DFT-HSE06 run on MgO (Fm-3m), Ga on Mg's site next to Ti on Mg's site, charge -1, spin 1, about C2v symmetry, nucleus: Mg with 6 O at 2.10 to 2.15 Å, 2.87 Å from the atom with the most spin, mean of 4 alike (remark: the isotropic part lacks core polarization) finished: principal value of A(²⁵Mg) with the lowest magnitude = -0.06 MHz, ²⁵Mg HFC principal component Aii (middle in magnitude) = 0.67 MHz, largest-magnitude ²⁵Mg A-tensor eigenvalue = 0.70 MHz